Task: estimate the r²SCAN result for a Zn atom (bonded to 4 O; 3.48 Å from the defect) at an O vacancy with one H 2.2 Å away (charge -1; as H on metal; the missing O was bonded to 2 In and 1 Zn; the metals nearest to the vacant site are In at 1.6 Å, In at 1.8 Å, Zn at 2.3 Å, In at 3.2 Å and In at 3.3 Å) in amorphous In-Zn-O with In:Zn = 1:1 (remark: such values missed their lab check; a learned potential made the glass; the structure isn't a minimum in HSE06; it may ionize in a larger cell; metals trap two of the electrons, and in HSE06 such forms are almost never as stable as charge +1).
Answer: C_Q(⁶⁷Zn) -22.8 MHz and quadrupolar asymmetry 0.88

Task: estimate the r²SCAN result for a Zn atom (bonded to 4 O; 3.35 Å from the defect) at an O vacancy holding one H (charge -1; as H on metal; the missing O was bonded to 2 Ga and 1 Zn; nearest metals Zn at 1.8 Å, Ga at 1.9 Å, Ga at 2.1 Å, Zn at 2.7 Å and Ga at 3.4 Å) in amorphous Ga-Zn-O with Ga:Zn = 1:2 (remark: such values missed their lab check; a learned potential made the glass; metals trap two of the electrons, and in HSE06 such forms are almost never as stable as charge +1).
Answer: C_Q(⁶⁷Zn) -15.3 MHz and quadrupolar asymmetry 0.52

Task: estimate the r²SCAN result for a Zn atom (bonded to 4 O; to 5 O without the defect; 3.17 Å from the defect) at interstitial H (charge -1; as H on metal; nearest metals Zn at 1.8 Å, In at 1.9 Å, In at 2.3 Å, Zn at 2.8 Å and Zn at 3.2 Å) in amorphous In-Zn-O with In:Zn = 1:2 (remark: such values missed their lab check; a learned potential made the glass; usually not the lowest form at this charge; includes a lasting rearrangement of the glass; the sign means little, as η is near 1).
Answer: C_Q(⁶⁷Zn) 26.0 MHz and quadrupolar asymmetry 0.98

Task: estimate the HSE06 on r²SCAN geometries result for a Zn atom (bonded to 4 O; 3.70 Å from the defect) at an O vacancy with one H 2.5 Å away (charge -1; as H on metal; the missing O was bonded to 1 Ga and 2 Zn; the metals nearest to the vacant site are Zn at 1.3 Å, Ga at 1.7 Å, Ga at 2.8 Å, Zn at 2.9 Å and Zn at 3.4 Å) in amorphous 1:3:6 indium-gallium-zinc oxide (remark: such values missed their lab check; a learned potential made the glass; metals trap two of the electrons, and in HSE06 such forms are almost never as stable as charge +1).
Answer: C_Q(⁶⁷Zn) 32.2 MHz

Q: What does LAK on r²SCAN geometries give for a Zn atom (bonded to 4 O; 2.39 Å from the defect) at interstitial H (charge +1; as a hydroxyl; nearest metals Zn at 2.4 Å, Zn at 2.5 Å, Zn at 2.5 Å, Zn at 2.6 Å and In at 2.7 Å) in amorphous In-Zn-O with In:Zn = 1:5 (remark: such values missed their lab check; a learned potential made the glass; the sign means little, as η is near 1)?
A: The C_Q(⁶⁷Zn) is 19.0 MHz.

Q: What does HSE06 on r²SCAN geometries give for a Zn atom (bonded to 4 O at 1.94 to 2.05 Å) (the lower in coupling of 2 such) in amorphous In-Zn oxide (In:Zn = 1:3) (defect-free, quenched sample 5) (remark: such values missed their lab check; a learned potential made the glass)?
A: The C_Q(⁶⁷Zn) is 14.3 MHz.

Task: estimate the HSE06 on r²SCAN geometries result for a Zn atom (bonded to 4 O at 1.97 to 2.00 Å) in amorphous 2:1:3 indium-gallium-zinc oxide (pristine, quenched model 4) (remark: such values missed their lab check; a learned potential made the glass).
Answer: C_Q(⁶⁷Zn) -9.8 MHz

Q: What does r²SCAN give for a Zn atom (bonded to 4 O at 1.96 to 2.01 Å) in amorphous Ga-Zn oxide (Ga:Zn = 1:5) (defect-free, quenched sample 3) (remark: such values missed their lab check; a learned potential made the glass; the sign means little, as η is near 1)?
A: The C_Q(⁶⁷Zn) is 7.7 MHz and the quadrupolar asymmetry is 0.94.

Task: estimate the r²SCAN result for a Zn atom (bonded to 3 O at 1.86 to 1.93 Å) in amorphous Ga-Zn-O with Ga:Zn = 1:1 (pristine, quenched model 5) (remark: such values missed their lab check; a learned potential made the glass).
Answer: C_Q(⁶⁷Zn) 52.4 MHz and quadrupolar asymmetry 0.41

Task: estimate the r²SCAN result for a Zn atom (bonded to 4 O at 1.89 to 1.95 Å) in amorphous 3:2:1 indium-gallium-zinc oxide (pristine, quenched model 8) (remark: such values missed their lab check; a learned potential made the glass).
Answer: C_Q(⁶⁷Zn) 16.4 MHz and quadrupolar asymmetry 0.82

Q: What does r²SCAN give for a Zn atom (bonded to 4 O; 3.40 Å from the defect) at interstitial H (charge +1; as a hydroxyl; nearest metals Ga at 2.6 Å, In at 2.7 Å, In at 2.7 Å, Ga at 3.0 Å and Zn at 3.4 Å) in a-InGaZnO4 (remark: such values missed their lab check; a learned potential made the glass; includes a lasting rearrangement of the glass)?
A: The C_Q(⁶⁷Zn) is 27.2 MHz and the quadrupolar asymmetry is 0.30.

Q: What does LAK on r²SCAN geometries give for a Zn atom (bonded to 4 O; 2.98 Å from the defect) at interstitial H (charge +1; as a hydroxyl; nearest metals Zn at 2.4 Å, Zn at 2.6 Å, In at 2.7 Å, In at 2.9 Å and In at 2.9 Å) in amorphous In-Zn-O with In:Zn = 2:1 (remark: such values missed their lab check; a learned potential made the glass)?
A: The C_Q(⁶⁷Zn) is -23.6 MHz.